DFT results

Calculations on the initially bare monoclinic HfO2 (-111) surface at a HF coverage of 6.9 nm⁻² (1.31 nm² cell) with r2SCAN+rVV10 (remark: a rebuilt layer, which a real surface needn't reach; from a provisional projection) yield a mean F-Hf ICOHP (added F bonded to 1 Hf) of -6.10 eV and a mean F-Hf bond order ICOBI (added F bonded to 1 Hf) of 0.69.